First-principles data

Task: estimate the DFT-PBEsol result for nickel on the gallium site (site 2 of 6) in trigonal Ga3AlP3Sb (#156) (1 out of 18) (remark: doubtful: the cell isn't fully relaxed).
Answer: M_tot per cell 0.254 μ_B and maximum site-projected spin moment 0.106 μ_B

Task: estimate the hybrid DFT (HSE06) result for a neutral vacancy on the phosphorus sublattice (site 3 of 7) in monoclinic In7AlP7As (#6) (32-atom host supercell) (remark: doubtful).
Answer: M_tot per cell 0.000 μ_B and maximum site-projected spin moment 0.000 μ_B